DFT results

Q: What does r2SCAN give for trigonal CaMg2S3 in P-3m1 (absolute temperature 300 K)?
A: The lattice thermal conductivity within one 100 nm grain (a) is 6.7 W/(m K), the lattice thermal conductivity within one 100 nm grain (b) is 6.7 W/(m K) and the lattice thermal conductivity within one 100 nm grain (c) is 6.2 W/(m K).

Q: What does r2SCAN give for rhombohedral ordered In0.5Al0.5F3 in R-3 (absolute temperature 600 K)?
A: The lattice thermal conductivity within one 100 nm grain (a) is 2.3 W/(m K), the lattice thermal conductivity within one 100 nm grain (b) is 2.3 W/(m K) and the lattice thermal conductivity within one 100 nm grain (c) is 3.0 W/(m K).